Calculated properties

1. CrAlP (space group I4mm): DFT (r2SCAN) E<sub>form</sub> -0.3 eV/atom